{"compound": "γ2-Mn5Al8", "space_group": "R3m", "method": "HSE12", "density of states within about 0.4 eV of the Fermi level [states/eV per atom]": 0.339, "spin polarisation near the Fermi level [%]": -26.98, "largest spin moment on one atom [μB]": 3.741}
{"compound": "Y2NiGe", "space_group": "P21/m", "system": "(010) surface, 6.1 Å film", "method": "PBEsol", "surface energy [J/m²]": 1.4}
{"compound": "TiSn3S7Se", "space_group": "R3m", "system": "Bi substituting for Sn, 1 in 6", "method": "PBEsol", "theoretical gap between filled and empty levels [eV]": 0.000}
{"compound": "Pb2CdSeTe2", "space_group": "P3m1", "method": "r²SCAN+rVV10+SOC", "theoretical smallest direct gap [eV]": 0.575}
{"compound": "WMoIrAg", "space_group": "Pmma", "method": "PET-OMat-S (machine-learned potential)", "bulk modulus [GPa]": 243}
{"compound": "Ba2GaAsP", "space_group": "Pmmn", "system": "neutral point defect As(i), 30-atom supercell, referenced to the pure elements", "method": "PET-OMAD-S (machine-learned potential)", "formation energy [eV]": 0.0}
{"compound": "Sc6RuIr4", "space_group": "Immm", "method": "PBEsol", "density of states within about 0.4 eV of the Fermi level [states/eV per atom]": 0.448, "shear modulus (Hill average) [GPa]": 62.69, "Young's modulus (Hill average) [GPa]": 164.7, "highest zone-centre vibration of the computed cell [cm⁻¹]": 313.8, "energy of mixing from Sc6Ir5 and Sc6Ru5 in the Immm structure [meV/atom]": -10.26, "Poisson's ratio (Hill average)": 0.314}
{"compound": "MgZnBi", "space_group": "C2/m", "system": "sheet, 3 layers", "method": "vdW-DF3-opt2", "work function [eV]": 4.3}
{"compound": "Y2RuF2", "space_group": "I4/mmm", "system": "(100) facet, d_slab = 5.2 Å", "method": "r2SCAN", "remark": "doubtful: it includes the strain energy of another functional's geometry", "surface energy [J/m²]": 1.4}
{"compound": "MgPb2S2Se", "space_group": "P-3m1", "system": "(11-20) facet, d_slab = 8.1 Å", "method": "HISS", "remark": "doubtful: it includes the strain energy of another functional's geometry", "surface energy [J/m²]": 0.2}
{"compound": "CaCo2Ga3", "space_group": "Cmcm", "system": "point defect Li(Ga) (9-fold site), substituted fraction x = 1/12", "method": "SG4", "remark": "doubtful: it includes the strain energy of another functional's geometry", "substitution energy [eV]": 1.1}
{"compound": "ScSbSe3", "system": "2D sheet", "method": "HSE06", "ionization potential [eV]": 5.7}
{"compound": "Ga5AlNP5", "space_group": "Pm", "method": "r2SCAN", "lattice constant a [Å]": 5.259, "lattice constant b [Å]": 3.753, "lattice constant c [Å]": 11.32}
{"compound": "BaPdCuSi", "space_group": "R3m", "method": "r2SCAN", "lattice constant a [Å]": 4.254, "lattice constant c [Å]": 17.00, "density [g/cm³]": 6.273, "mean distance to the nearest neighbour [Å]": 2.665, "shortest distance between two atoms [Å]": 2.488}
{"compound": "rock salt cadmium sulphide", "system": "point defect Ge(Cd), substituted fraction x = 1/27", "method": "r2SCAN", "remark": "doubtful", "substitution energy [eV]": 1.0}
{"compound": "LaTiAlGe2", "space_group": "I-4m2", "system": "(100) facet, d_slab = 6.1 Å", "method": "PBEsol", "work function [eV]": 3.9}